Computed values

SnZnAsP in I2_12_12_1, no. 24 was studied in DFT-r2SCAN, where its m*h,a equals 0.37 mₑ, its effective mass of holes in the b direction equals 0.38 mₑ and its m*h,∥c equals 0.41 mₑ.
Within DFT-r2SCAN, TlBaIO6 in P-31c is found to have a mh* (ab plane) of 11 mₑ and a m*h,∥c of 10 mₑ.
Within DFT-r2SCAN, Am2O5C in Cmcm, no. 63 is found to have a m*h,∥c of 3.3 mₑ, an effective mass of holes in the b direction of 11 mₑ and a m*h,a of 12 mₑ.
MoBa2N3 in P-1, no. 2 was studied in DFT-r2SCAN, where its effective mass of holes at 19° to the ab-plane normal equals 3.0 mₑ, its hole effective mass at 6 degrees from the crystallographic a direction equals 6.1 mₑ and its effective hole mass 26° away from the [1−1−1] direction equals 7.6 mₑ.